| Crystal | Symmetry | System | Method | Remark | Result |
|---|---|---|---|---|---|
| ordered Mg0.5Hg0.5S | R3m | V_Mg× center, 28-atom simulation cell | PBE | doubtful: the moment doesn't fit the electron count, so bands are partly filled on this k-mesh | total spin magnetic moment of the cell 0.671 μ_B; maximum local spin moment 0.074 μ_B |
| HfZrTaSe6 | - | I substituting for Se (next to 2 Ta and 1 Zr) in a sheet, 1 in 18 | PW91 | doubtful: it includes the strain energy of another functional's geometry | substitution energy 0.14 eV |
| D03 TaW3 | - | (110) facet, 9.0 Å thick film | PBE | - | surface energy γ 3.21 J/m2 |
| ordered SnS0.5Se0.5 | R-3m | (11-20) facet, 4.1 Å thick film | optB88-vdW | doubtful: it includes the strain energy of another functional's geometry | surface energy γ 0.29 J/m2 |
| ordered NiGa0.5Al0.5 | Fm-3m | (110) facet, 4.1 Å thick film | r²SCAN | - | work function Φ 4.86 eV |
| zabuyelite (Li2CO3) | - | V_O× center (3-fold site), 36-atom supercell, elemental reference states | RPBE | doubtful: it includes the strain energy of another functional's geometry | defect formation enthalpy ΔH_f 4.50 eV |
| B3PAsSb | P3m1 | (11-20) surface, 3.4 Å film | WC | - | electron affinity 3.93 eV |
| MoSi2-type Hf2Cu | I4/mmm | Pt_Cu center, doped at 1 in 9, biaxially strained by -0.8% in the (001) plane | r²SCAN | - | electronic density of states near the Fermi level (within about 0.4 eV) 0.505 states/eV per atom |